Simulation summary

[GGA-PBEsol] HfGeTe₄(110) (Cmc2₁), 11.5 Å thin film: calculated Eg (direct) = 0.622 eV
[GGA-PBE] ZnSnBi₂(112̄0) (R3m), 7.0 Å thin film: ⟨dNN⟩ = 2.825 Å, z_max − z_min of the slab's atomic positions = 5.249 Å, shortest nearest-neighbor distance = 2.738 Å
[GGA-PBEsol] ScCu2InO4 (C2/m): shear modulus (VRH average) = 38.76 GPa, E_VRH = 106.4 GPa, Hill-averaged Poisson ratio = 0.373, aggregate compressional wave velocity VP = 5.884 km s⁻¹, isotropic aggregate VS = 2.650 km s⁻¹
[GGA-PBE] HfNbC₂(010) (Pmmn), 4.6 Å thin film: density of states N(E) averaged over approximately EF ± 0.2 eV = 0.411 states/eV per atom
[r²SCAN] t-LaVO₄(100), 3.8 Å thin film: valence band maximum below the vacuum level = 7.1 eV
[GGA-PBEsol] Sn₂Ge₃Si₃ (P3m1), neutral silicon antisite on the germanium site (next to 4 Sn), calculated in a cell of 32 atoms: average nearest-neighbor outward relaxation at the defect site = -0.030 Å, maximum host-atom displacement = 0.041 Å
[GGA-PBE] GaAlTeO₆(100) (P4̄2₁m), 9.1 Å thin film: surface energy per unit area = 1.1 J/m2
[GGA-PBE] Ti₄Ta₂NbVSi₈ (Cmmm): compression modulus = 150 GPa